Formula, Symmetry, Theory, Remark, Magnetic moment [μB per atom]
Mn2HgS2Te, #44, HLE16, not the ground state, 1.67